Simulation summary

NbTaCs2O6 [Fm-3m, cubic] / MACE-MPA-0 (machine-learned potential) / longitudinal wave speed cL in a polycrystal: 6.493 km s⁻¹ / polycrystalline transverse sound velocity: 3.816 km s⁻¹ / Debye temperature ΘD from the average sound velocity: 517.1 K
ZnPdMg [Imma, orthorhombic] / SevenNet-l3i5 (machine-learned potential) / mean atomic volume: 16.7 Å³ per atom
hafnium titanate [Pc, monoclinic], -0.75% uniaxial strain parallel to [001] / PET-OMat-S (machine-learned potential) / E_strained − E_unstrained: 0.562 meV atom⁻¹ / σ (uniaxial, tension positive): -2.216 GPa
Sr2HfZrO6 [P4/mmm], at 10 GPa / HSE06@PBE / calculated Eg: 5.48 eV
Pt2Co3Fe3 [Pmmm, orthorhombic] / MACE-MPA-0 (machine-learned potential) / frequency of the lowest Γ-point optical mode (negative values denote imaginary frequencies): 92.33 cm⁻¹
Sn4C3Ge [P3m1, trigonal] / rev-vdW-DF2 / mean atomic volume: 19.0 Å³ per atom
GeBiSbTe4, 2D sheet, uniaxial strain of -1% in the sheet plane, transverse to the shortest primitive vector / PET-OMat-S (machine-learned potential) / E_strained − E_unstrained: 0.324 meV atom⁻¹ / 2D uniaxial stress σ (positive in tension): -0.478 N/m
NaCl-type thallium(I) bromide / PBE+SOC / G_Hill: 6.42 GPa / VRH Young's modulus: 17.03 GPa / C11: 34.54 GPa / C12: 7.35 GPa / C44: 3.67 GPa; vs observed: TlBr (Pm-3m): shear modulus = 8.9 GPa, Young's modulus = 24 GPa
CdHgSTe [P4/mmm] / PBE / average DOS within approximately ±0.2 eV of the Fermi level: 0.295 states/eV per atom / average vF: 6.962 10⁵ m/s
CsCl-type MgPd / PBEsol / ΔEf: -0.70 eV/atom
PbSnBa2O6 [P4/mmm, tetragonal], under biaxial strain of -3% in the (100) plane / PBEsol / E_strained − E_unstrained: 26.95 meV atom⁻¹ / average in-plane stress (tensile positive): -10.18 GPa
Sc2InN3 [P-3m1], -2% uniaxial strain along [0001] / r2SCAN / frequency of the lowest Γ-point optical mode (negative values denote imaginary frequencies): 131.0 cm⁻¹ / average ε∞: 8.350 / orientationally averaged refractive index in the long-wavelength limit: 2.890 / refractive index difference ne − no: -0.084